Crystal & System & Method & Remark & O 1s binding energy (referenced to the vacuum level of the adsorbate-free surface, calibrated to one measured line) [eV] & ΔBE(O 1s) vs. the substrate peak [eV] \\
\hline
α-cristobalite SiO$_{2}$(101) surface with 4.9 single silanol groups per nm² & O atom (in Cl3H2HfO2Y; bonded to 2 H and Y) of the adsorbed product of the step Y-O-H* + HfCl4 → Y-O-HfCl3* + HCl (earlier: YCp3 binds at O-H and loses Cp as CpH, then H2O replaces the grafted group's Cp with OH, releasing CpH (twice)), adsorbate coverage of 0.61 per nm² & HSE06 ΔSCF on r2SCAN+rVV10 geometries & its lab check passed, but had no case like this; one OH had gained or lost an atom beforehand, which the equation doesn't show; the product may have lower forms & 539.89 & 1.94 \\